Calculated properties

Q: What does SevenNet-l3i5 (machine-learned potential) give for Bi4PO4I (space group C2/m) (biaxial ε∥ = +1%, (010) plane)?
A: The cell volume per atom is 20.8 Å³ per atom.

Q: What does DFT-PBE give for HfSi2N4 (space group I-42d) (remark: without LO-TO splitting)?
A: The highest Γ-point phonon frequency is 887 cm⁻¹.

Task: estimate the DFT-PBE result for NaLaZr2O6 (space group I-42m).
Answer: mh* (harmonic average over directions) 1.278 m₀

Q: What does DFT-PBEsol give for BeSeO4 (space group I-4) (remark: doubtful)?
A: The average of the 4 shortest interatomic distances from the Se site is 1.661 angstrom.

Task: estimate the DFT-PBE result for Ge2STe (space group Pm) (-0.8% biaxial strain in the (100) plane) (remark: doubtful).
Answer: strain energy per atom 0.775 meV/atom

Task: estimate the DFT-PBE result for ordered Ga0.75Al0.25As (space group Pmm2) (biaxial ε∥ = -2%, (100) plane).
Answer: mh* (harmonic average over directions) 0.110 m₀, strain energy per atom 8.558 meV/atom and avg. in-plane stress (+ = tension) -2.899 GPa

Task: estimate the MACE-MPA-0 (machine-learned potential) result for Zr2HfSiO8 (space group P-4m2).
Answer: ΔHf -3.08 eV/atom

Task: estimate the DFT-PBEsol result for zinc-blende CdSe (biaxial ε∥ = -1.5%, (111) plane).
Answer: calculated direct band gap 0.454 eV
Experimentally, unstrained CdSe (zincblende, F-43m) has a band gap of 1.67 eV.

Q: What does DFT-PBEsol give for hexagonal Li3Sb (space group P63/mmc)?
A: The εs is 12.5.

Q: What does GFN1-xTB (tight binding) give for ReMo3S8 (space group Pmm2) (-0.5% uniaxial deformation along [001]) (remark: doubtful: it relaxed to a cell whose proportions differ from the given one's by over 8%)?
A: The cell volume per atom is 17.7 Å³ per atom.

Q: What does DFT-PBE give for a sheet of WTe2?
A: The in-plane ⟨Y2D⟩ is 87.29 N/m.

Q: What does DFT-PBEsol give for VHfSe4 (space group Pc) (biaxial ε∥ = +1.5%, (001) plane)?
A: The distance from selenium to the furthest atom in its first coordination sphere is 2.867 angstrom and the out-of-plane strain normal to (001) is -1.413 %.